Calculations on an O atom (bonded to Mo, and to La of the surface) of intact adsorbed MoO2Cl2 on hydroxylated h-La$_{2}$O$_{3}$(0001) with 10.0 OH nm⁻² (surface coverage 0.83 nm⁻²) with r2SCAN ΔSCF on r2SCAN+rVV10 geometries (remark: its lab check passed, but had no case like this; one of several forms of this termination; the surface is metastable, as it has a lower form; partly dissociated, with a bond stretched by over 18%; the substrate's O line converged slowly; a bond of the surface opens) yield an initial-state contribution to the O 1s core-level shift relative to the substrate peak of 2.05 eV. With PBEsol ΔSCF on HSE06 geometries, we obtain for an O atom (bonded to 1 Si at 1.60 Å and 1 Ga at 1.84 Å with an angle of 124°; 3.5 Å from the defect's centre; 0.7 Å into the amorphous SiO2 from the interface) at an N vacancy with added 2 H (charge 0; spin moment 1 μB; 0.3 Å into the amorphous SiO2 from the interface) in a stack of SiO$_{2}$ film on the GaN(1$\bar{1}$00) substrate (remark: atoms' shifts narrowly missed their lab check; one small model of the interface; atoms move off their sites; a lower structure may be missing) an O 1s ΔBE (initial-state part, ref. mean BE inside a-SiO$_{2}$ without the defect) of -0.17 eV and a ΔBE(O 1s), final-state component, w.r.t. avg. BE inside defect-free a-SiO$_{2}$ of -1.13 eV. With r2SCAN ΔSCF, we obtain for Ag on Ti's site in rutile TiO2 (P42/mnm) (charge +1, atom: O with 2 Ti at 1.95 to 2.01 Å and 1 Ag at 2.00 Å, 2.0 Å from the defect) (remark: such values missed their lab check; metastable, as the same atoms form a lower defect) an initial-state contribution to the O 1s core-level shift relative to the perfect crystal of 0.63 eV. Calculations on an O atom (in a molecule with no bond to the surface; bonded to S; accepting an H bond from O; one of 2 alike) of intact adsorbed MeSO3H on amorphous SiO$_{2}$ with 4.1 OH groups/nm² (surface coverage 0.69 nm⁻²) with r2SCAN ΔSCF on r2SCAN+rVV10 geometries (remark: not checked against measurements; one small patch, and a learned potential made the glass; the surface is metastable, as it has a lower form) yield an initial-state part of the O 1s shift (relative to O bonded to S in gaseous MeSO3H) of 0.32 eV.